Computed values

When tetrakis(dimethylamido)hafnium adsorbed on a full inhibitor layer of CF3C2H4SH (bound by CF3C2H4SH + OH* → C3H4SF3* + H2O; 3.3 per nm²) on non-crystalline HfO2 with 6.7 surface OH groups per square nanometer (surface cell area 1.19 nm²) is calculated with HSE06-D3(BJ)//r2SCAN+rVV10 (remark: not checked against measurements; one patch of a glass that a learned potential made), the molecular adsorption energy (negative if bound) is -0.81 eV.

When tetrakis(dimethylamido)hafnium adsorbed on a full inhibitor layer of (dimethylamino)trimethylsilane (bound by SiMe3(NMe2) + H* → SiC3H9* + C2H7N; 3.3 per nm²) on Si0.5Ge0.5(100), with OH on each dimer's Si and H on its Ge, on alternate sides of the row (1.22 nm² cell) is calculated with transition-state theory on optB88-vdW//r2SCAN+rVV10 (remark: not checked against measurements; one random arrangement of the alloy; with estimated vibrations), the log10 of the rate constant of molecular desorption in s⁻¹ (150 °C) is 10.6 and the log10 of the rate constant of molecular desorption in s⁻¹ (250 °C) is 12.3.

We ran transition-state theory on rev-vdW-DF2//r2SCAN+rVV10 on the reaction Ru(tmm)(CO)3 → Ru(tmm)(CO)2* + CO (Ru(tmm)(CO)3 = tricarbonyl(trimethylenemethane)ruthenium) at a full inhibitor layer of bis(dimethylamino)dimethylsilane (bound by SiMe2(NMe2)2 + H* → SiC4H12N* + C2H7N; 2.0 per nm²) on amorphous MoO3 surface bearing 4.1 OH groups per square nanometer, a model of the native oxide on Mo metal (1.46 nm² slab cell, gas phase at 10 Pa) (remark: not checked against measurements; a structure isn't fully relaxed; from a constrained structure, not a true saddle; one patch of a glass that a learned potential made; with estimated vibrations) and found that its log10 of the rate constant of the reaction from the adsorbed state in s⁻¹ (250 °C) is -5.1.

We ran transition-state theory on HSE06-D3(BJ)//r2SCAN+rVV10 on the reaction O-[C3H9Si]* + Si(OH)(OtBu)3 → O-Si(OtBu)3* + [C3H9Si]OH (Si(OH)(OtBu)3 = tris(tert-butoxy)(hydroxy)silane) at a full inhibitor layer of (dimethylamino)trimethylsilane (bound by SiMe3(NMe2) + H* → SiC3H9* + C2H7N; 2.8 per nm²), less one molecule per cell, on non-crystalline SiO2 with 4.1 surface OH groups per square nanometer (1.45 nm² slab cell, gas phase at 10 Pa) (remark: not checked against measurements; a higher saddle may lie on the way; one patch of a glass that a learned potential made; the slab has a lower form; with estimated vibrations) and found that its log10 of the net rate per site in s⁻¹, ignoring competing reactions (150 °C) is -34.7, its log10 of the net rate per site in s⁻¹, ignoring competing reactions (250 °C) is -28.8 and its log10 of the net rate per site in s⁻¹, ignoring competing reactions (350 °C) is -24.8.

When the reaction Ru(dmbd)(CO)3 → Ru(dmbd)(CO)2* + CO (Ru(dmbd)(CO)3 = tricarbonyl(2,3-dimethylbutadiene)ruthenium) on (110)-oriented silicon terminated with one hydrogen per topmost surface atom (surface cell area 1.25 nm²) is calculated with ωB97M-V//r2SCAN+rVV10 (remark: r2SCAN+rVV10 missed its lab check on barriers), the activation barrier (from the adsorbed state) is 1.51 eV and the transition-state energy (relative to the separated reactants) is 0.96 eV.

When the reaction Hf(OtBu)4 → Hf(OtBu)3* + OtBu* (opening one of the surface's Si-N bonds; Hf(OtBu)4 = tetrakis(tert-butoxo)hafnium) on amorphous Si3N4 slab terminated by F (4.3 per nm²) and NH (4.3 per nm²) (1.16 nm² slab cell, gas phase at 10 Pa) is calculated with transition-state theory on optB88-vdW//r2SCAN+rVV10 (remark: r2SCAN+rVV10 missed its lab check on sticking probabilities; a higher saddle may lie on the way; crowded by its periodic images; its edge-sharing tetrahedra may be unusually reactive; one patch of a glass that a learned potential made; the slab has a lower form; with estimated vibrations), the log10 of the rate constant of the reaction from the adsorbed state in s⁻¹ (250 °C) is 6.4.

When the reaction [C2H3O2]* + CoCp(CO)2 → [C2H3O2]Co(C5H5)(CO)* + CO (CoCp(CO)2 = dicarbonyl(cyclopentadienyl)cobalt) at a full inhibitor layer of acetic acid (bound by AcOH → C2H3O2* + ½ H2; 7.6 per nm²) on bare Ru(0001) (1.57 nm² cell) is calculated with r2SCAN+rVV10 (remark: its electronic state is in doubt), the Bader charge of the reacting O atom at the transition state is -1.22 e, the Bader charge of the reacting Co atom at the transition state is 0.89 e and the Bader charge of the reacting C atom at the transition state is 1.01 e.

When MoCl5 adsorbed on a full inhibitor layer of acetic acid (bound by AcOH + OH* → C2H3O2* + H2O; 3.4 per nm²), less one molecule per cell, on amorphous WO3 slab with a surface OH density of 4.1 per nm², modeling the native oxide on tungsten (surface cell area 1.46 nm²) is calculated with HSE06-D3(BJ)//r2SCAN+rVV10 (remark: not checked against measurements; one patch of a glass that a learned potential made), the molecular adsorption energy (negative if bound) is -1.21 eV.

When the reaction MoH(C5H5)2* + H2 → MoH2(C5H5)* + CpH on amorphous TiO2 with 4.1 OH per nm², carrying the product of O-H* + MoCp2H2 → O-MoH(C5H5)2* + H2 (1.46 nm² cell) is calculated with optB88-vdW//r2SCAN+rVV10 (remark: not checked against measurements; a lower path may exist; one patch of a glass that a learned potential made; the reference surface relaxed to a lower form; the surface rearranged as it relaxed), the transition-state energy (relative to the separated reactants) is 1.55 eV.

We ran optB88-vdW//r2SCAN+rVV10 on the reaction AlCl3 → AlCl2* + Cl* at a full inhibitor layer of aniline (bound by aniline → C6H6N* + ½ H2; 2.7 per nm²) on clean (110) facet of W (surface cell area 1.48 nm²) (remark: not checked against measurements; the inhibitors move aside, over an unknown barrier) and found that its transition-state energy (relative to the separated reactants) is -0.67 eV, its activation barrier (from the adsorbed state) is 1.06 eV and its reaction energy (from the separated reactants to the adsorbed products) is -0.91 eV.

We ran transition-state theory on rev-vdW-DF2//r2SCAN+rVV10 on the reaction O-[C6H11]* + Ru(EtCp)2 → O-Ru(EtCp)* + [C6H11]EtCp (Ru(EtCp)2 = bis(ethylcyclopentadienyl)ruthenium) at a full inhibitor layer of 3-hexyne (bound by hexyne + H* → C6H11*; 3.1 per nm²), less one molecule per cell, on TiN(111), with a full layer of O in the places of the next N, and H on one O in three (1.62 nm² cell, gas at 10 Pa) (remark: not checked against measurements; a surface atom is drawn up, over an unknown barrier; from a constrained structure, not a true saddle; other bonds change too; the final products' energy is unknown; with estimated vibrations) and found that its log10 of the net rate per site in s⁻¹, ignoring competing reactions (150 °C) is -60.3, its log10 of the net rate per site in s⁻¹, ignoring competing reactions (250 °C) is -48.9 and its log10 of the net rate per site in s⁻¹, ignoring competing reactions (350 °C) is -41.2.

We ran transition-state theory on rev-vdW-DF2//r2SCAN+rVV10 on the reaction Ru(EtCp)(dmpd) → Ru(dmpd)* + EtCp* (Ru(EtCp)(dmpd) = (2,4-dimethylpentadienyl)(ethylcyclopentadienyl)ruthenium) at a full inhibitor layer of 3-hexyne (bound by hexyne → C6H9* + ½ H2; 2.7 per nm²) on bare Cu(111) (1.48 nm² cell, gas at 10 Pa) (remark: not checked against measurements; a surface atom is drawn up, over an unknown barrier; from a constrained structure, not a true saddle; with estimated vibrations) and found that its log10 of the rate constant of the reaction from the adsorbed state in s⁻¹ (250 °C) is -18.5.

When tricarbonyl(trimethylenemethane)ruthenium adsorbed on a full inhibitor layer of butylphosphonic acid (bound by BuPO3H2 → PC4H10O3* + ½ H2; 4.8 per nm²) on clean (111) facet of Pt (surface cell area 1.67 nm²) is calculated with rev-vdW-DF2//r2SCAN+rVV10 (remark: not checked against measurements), the molecular adsorption energy (negative if bound) is -0.30 eV.

We ran transition-state theory on ωB97M-V//r2SCAN+rVV10 on H2 adsorbed on a full inhibitor layer of ethanol (bound by EtOH + OH* → C2H5O* + H2O; 4.7 per nm²) on non-crystalline Ta2O5 with 4.7 surface OH groups per square nanometer (1.27 nm² slab cell, gas phase at 10 Pa) (remark: r2SCAN+rVV10 missed its lab check on layers' densities and losses; one patch of a glass that a learned potential made; the slab has a lower form) and found that its log10 of the equilibrium fractional coverage by the intact molecule, ignoring reactions (250 °C) is -7.3.

When MoCl5 adsorbed on a full inhibitor layer of (dimethylamino)dimethyl(octyl)silane (bound by SiMe2(nOct)(NMe2) → SiC12H28N* + ½ H2; 2.6 per nm²), less one molecule per cell, on bare Mo(110) (1.54 nm² cell) is calculated with transition-state theory on r2SCAN+rVV10 (remark: not checked against measurements; the inhibitors move aside, over an unknown barrier; with estimated vibrations), the Arrhenius activation energy of molecular desorption (400 °C) is 6.75 eV, the log10 of the prefactor of molecular desorption in s⁻¹ (400 °C) is 18.1, the log10 of the rate constant of molecular desorption in s⁻¹ (250 °C) is -47.0, the log10 of the rate constant of molecular desorption in s⁻¹ (400 °C) is -32.5 and the log10 of the rate constant of molecular desorption in s⁻¹ (550 °C) is -23.3.

When the reaction MoO2Cl2 → MoO2Cl* + Cl* on bare NiSi(010) surface, indexed in Pnma with b as the shortest axis (surface cell area 1.13 nm²) is calculated with rev-vdW-DF2//r2SCAN+rVV10 (remark: r2SCAN+rVV10 missed its lab check on barriers; a higher saddle may lie on the way; its electronic state is in doubt; the path was followed in a higher electronic state; the saddle may be that of another motion; the slab has a lower form), the transition-state energy (relative to the separated reactants) is -1.76 eV.

When the reaction Ru(EtCp)2 → C14H17Ru* + H* (by C-H scission; Ru(EtCp)2 = bis(ethylcyclopentadienyl)ruthenium) at a full inhibitor layer of acetylacetone (enol) (bound by Hacac + OH* → C5H7O2* + H2O; 2.5 per nm²), less one molecule per cell, on model ruthenium native oxide, disordered RuO2 on Ru(0001), OH density 3.8 per nm² (surface cell area 1.57 nm²) is calculated with r2SCAN+rVV10 (remark: not checked against measurements; one patch of a glass that a learned potential made), the transition-state energy (relative to the separated reactants) is 0.62 eV, the activation barrier (from the adsorbed state) is 1.91 eV, the shift of the transition-state energy by the inhibitor (inhibited less uninhibited surface, each at its best site) is 1.04 eV and the reaction energy (from the separated reactants to the adsorbed products) is -0.57 eV.

We ran transition-state theory on r2SCAN+rVV10 (no better than guessing on published processes) on the initial uptake of bis(ethylcyclopentadienyl)ruthenium with no inhibitor on bare Ru(0001) versus bare a-HfO2 (10 Pa precursor partial pressure) (remark: this method missed its lab check on sticking probabilities; first steps on ideal surfaces, not a film's selectivity; one patch of a glass that a learned potential made; this approach missed its lab check on selectivity; uptake on Ru(0001) may be too high; uptake on bare HfO2 may be too low) and found that its log10 of the uptake rate on Ru(0001) over that on bare HfO2 (350 °C) is 12.4.

When the reaction O-H* + SiHCl3 → O-SiCl3* + H2 on non-crystalline Al2O3 with 7.2 surface OH groups per square nanometer (surface cell area 1.11 nm²) is calculated with r2SCAN+rVV10 (remark: one patch of a glass that a learned potential made; other bonds change too; the slab has a lower form), the lower bound on the transition state's imaginary frequency is 515 cm-1.

We ran optB88-vdW//r2SCAN+rVV10 on the reaction O-H* + HfCp(NMe2)3 → O-Hf(C5H5)(NMe2)2* + HNMe2 (HfCp(NMe2)3 = (cyclopentadienyl)tris(dimethylamido)hafnium) on hydroxylated wurtzite ZnO(0001) (5.6 bridging OH/nm²) (surface cell area 1.08 nm²) (remark: r2SCAN+rVV10 missed its lab check on barriers; a lower path may exist; a lower, reacted state exists; includes a rearrangement of the surface; other bonds change too; the adsorbed molecule has a nearly broken bond; the polar slab has an unscreened field) and found that its activation barrier (from the adsorbed state) is 0.12 eV.

When MoOCl4 adsorbed on distorted cubic TaN(100), bare (surface cell area 1.54 nm²) is calculated with r2SCAN+rVV10 (remark: a bond of the adsorbed molecule is much longer than in the gas; a structure isn't fully relaxed; the ideal slab's distortion is peculiar to this cell), the shortest distance from the molecule's O to the surface's Ta is 1.85 Å, the shortest distance from the molecule's Cl to the surface's Ta is 2.40 Å, the shortest distance from the molecule's Mo to the surface's N is 2.23 Å, the elongation of the molecule's most stretched Mo-O bond on adsorption is 22 % and the net Bader charge of the adsorbed molecule is -1.95 e.

We ran transition-state theory on r2SCAN+rVV10 on the reaction O-H* + Ru(tmm)(CO)3 → O-Ru(CO)3(tmm·H)* (Ru(tmm)(CO)3 = tricarbonyl(trimethylenemethane)ruthenium) on hydroxylated rutile SnO2(110) (4.7 terminal and 4.7 bridging OH per nm²) (1.29 nm² slab cell, gas phase at 10 Pa) (remark: this method missed its lab check on sticking probabilities; a lower path may exist; other bonds change too; sensitive to the slab's thickness) and found that its Arrhenius activation energy of the reaction from the adsorbed state (250 °C) is 1.12 eV, its log10 of the prefactor of the reaction from the adsorbed state in s⁻¹ (250 °C) is 12.2, its log10 of the rate constant of the reaction from the adsorbed state in s⁻¹ (250 °C) is 1.5, its log10 of the reverse rate constant in s⁻¹ (250 °C) is 4.5 and its log10 of the forward rate per site in s⁻¹, ignoring the reverse reaction (250 °C) is -7.0.

When the reaction MoCl5 → MoCl4* + Cl* at a full inhibitor layer of butanethiol (bound by BuSH → C4H9S* + ½ H2; 7.0 per nm²), less one molecule per cell, on clean (111) facet of Rh (0.99 nm² slab cell, gas phase at 10 Pa) is calculated with transition-state theory on rev-vdW-DF2//r2SCAN+rVV10 (remark: not checked against measurements; an inhibitor lifts off the surface, over an unknown barrier; each molecule is taken to wait as the bound ion; from a constrained structure, not a true saddle; includes a rearrangement of the surface; its electronic state is in doubt; r2SCAN+rVV10's magnetism here may be an artefact; the adsorbed precursor is ionized, so this holds only at about one per cell; the inhibitors move aside, over an unknown barrier; the reference layer relaxed to a lower form; the top may be a constrained point on the way into the layer; with estimated vibrations), the log10 of the net rate per site in s⁻¹, ignoring competing reactions (250 °C) is -26.3, the log10 of the net rate per site in s⁻¹, ignoring competing reactions (400 °C) is -20.6 and the log10 of the net rate per site in s⁻¹, ignoring competing reactions (550 °C) is -17.0.